Simulation summary

r2SCAN+rVV10 gives triclinic RbAuI₂Br₆ [P-1] a computed direct band gap with SOC of 1.02 eV.
r2SCAN+rVV10 predicts that monoclinic Rb₂ReI₂Cl₄ [C2/m] has an EFG Vzz (Rb) of 1.12 ×10²¹ V/m², an asymmetry parameter of the electric field gradient at Rb of 0.29, a magnitude of CQ(Rb) of 3.60 MHz, a highest NQR transition frequency for Rb of 1.83 MHz, an EFG Vzz (Re) of 11.6 ×10²¹ V/m² and an asymmetry parameter of the electric field gradient at Re of 0.01.
r2SCAN meta-GGA gives K2AgIn3F12 [R-3m] a ΔE_hull of 63 meV atom⁻¹, an E_coh per atom of 3.90 eV atom⁻¹ and a mass density of 4.03 g/cc.
r2SCAN+rVV10 gives trigonal RbKRhCl₆ [P312] an electron DOS effective mass of 6.6 m_0, an effective density of states at the conduction band edge at 300 K of 4.2e+20 per cm³, an energy separation to the next conduction band of the same spin of 1.80 eV, a hole mass of 11 m_0, a mdh* of 10 m_0 and a 300 K effective density of valence-band states NV of 7.9e+20 per cm³.
r2SCAN meta-GGA predicts that TaNb2C2 [R-3m] has a tantalum 5d density of states at the Fermi energy per eV per tantalum atom of 0.22, a niobium 4d density of states at the Fermi energy per eV per niobium atom of 0.51 and a carbon 2p density of states at the Fermi energy per eV per carbon atom of 0.14.
r2SCAN meta-GGA predicts that Y3Ni3Ga [Cmcm] has an average QTAIM atomic volume of Y of 16.6 Å3, an average QTAIM atomic volume of Ni of 20.5 Å3 and an average QTAIM atomic volume of Ga of 21.0 Å3.
r2SCAN meta-GGA gives tetragonal ordered NiPtSn₀.₅Si₀.₅ [P4mm] a ρλ along the worst axis of 28.5 ×10⁻¹⁶ Ω m².
r2SCAN meta-GGA gives rhombohedral AuCrS₂ [R-3m] an Au 5d PDOS per atom integrated over occupied states of 9.6, an Au 5d-band center vs. VBM (occupied states) of -3.16 eV, a Cr 3d PDOS per atom integrated over occupied states of 4.7, a Cr 3d-band center vs. VBM (occupied states) of -2.39 eV, a S 3p PDOS per atom integrated over occupied states of 4.7 and a S 3p-band center vs. VBM (occupied states) of -3.56 eV.
r2SCAN+rVV10 gives monoclinic CoV₂Te₆ [C2/m] an average net Bader charge per Co atom of 0.15 e, an average net Bader charge per V atom of 1.11 e and an average net Bader charge per Te atom of -0.39 e.
r2SCAN+U shifted to the HSE06 gap predicts that orthorhombic In₂CrWO₈ [Cmmm] has a long-wavelength refractive index of 2.23, a high-frequency relative permittivity of 4.95, a refractive index at a wavelength of 589 nm of 2.33, an optical anisotropy Δn in the long-wavelength limit of 0.349, a Δn at 589 nm of 0.459 and a direct-transition absorption onset at α = 1 × 10⁴ cm⁻¹ of 3.07 eV.
HSE06 hybrid DFT gives tetragonal AgMo₂SbO₈ [I-4] a computed minimum direct band gap of 3.26 eV, a computed band gap with SOC of 2.71 eV and a computed direct band gap with SOC of 3.09 eV.
r2SCAN meta-GGA predicts that monoclinic BaAu₂As₂ [C2/m] has an optical dielectric constant (real part, 633 nm) of 6.9 and an imaginary part of the dielectric constant at a wavelength of 633 nm of 9.7.